Simulation summary

formula, symmetry, system, functional, remark, result
Ba3Hf2O7, I4/mmm, "Ba vacancy, site 4e at 0 0 0.19", r2SCAN with HSE06 band edges, -, ZPL position for electron capture by a center of charge -1 4.14 eV; lattice relaxation energy for electron capture by the -1 charge state 1.25 eV; mean phonon energy of the q → q − 1 electron-capture transition with q = -1 46 meV; lower-bound estimate of the Huang–Rhys parameter S for electron trapping in charge state -1 27.5; classical electron capture barrier ΔE_b (initial charge -1) 1.66 eV; emission maximum assuming radiative electron capture by a center of charge -1 2.89 eV
LaAl3O6, C2/c, "(110) surface, ending in 2 O over Al, from the bulk band edges", hybrid DFT (HSE06), -, CBM depth below vacuum 2.6 eV
2H-molybdenum(IV) sulfide, -, Ti–vacancy defect pair (Ti_Mo–V_S), hybrid DFT (HSE06), -, pairing energy (positive means attraction) for E_F at the VBM 0.41 eV; pairing energy (positive means attraction) for E_F at midgap 0.28 eV; pairing energy (positive means attraction) for E_F at the CBM -0.41 eV; pairing energy (positive means attraction) for neutral defects 0.41 eV
ilmenite zinc tin trioxide, -, H interstitial (H_i), hybrid DFT (HSE06), -, (0/+1) donor level above the valence band 3.34 eV; (0/+1) donor level below the conduction band 0.02 eV
rhombohedral BaPbF6 (barium hexafluoroplumbate(IV)), R-3, H interstitial (H_i), r2SCAN with HSE06 band edges, -, (-1/+1) transition level above the valence band 4.19 eV; (-1/+1) transition level below the conduction band 1.17 eV
LaBi3Te6, P21/m, "Bi on Te's site, site 2e at 0.12 0.25 0.48, in the growth that favours it most", r2SCAN+rVV10 with HSE06 band edges, -, "E_f(q = 0, E_F = E_VBM) 0.96 eV; E_f(q = -1, E_F = E_VBM) 0.97 eV"
tetragonal Hf3ZrO8, I-42m, interstitial Hf (Hf_i), r2SCAN with HSE06 band edges, further charges may be stable, PL band width W(300 K) for hole capture by the +2 state 0.52 eV
tetragonal Cu2MgTiS4, I-42m, Nb at the Ti position (Nb_Ti), hybrid DFT (HSE06), further charges may be stable, (0/+1) donor level above the valence band 1.15 eV; (0/+1) donor level below the conduction band 0.80 eV; (-1/0) acceptor level above the valence band 1.92 eV; (-1/0) acceptor level below the conduction band 0.03 eV